First-principles data

According to GGA-PBEsol, the (010) Ag₂Al surface in Cm (thickness t = 7.3 Å) (remark: doubtful) has an average DOS within approximately ±0.2 eV of the Fermi level of 0.295 states/eV per atom.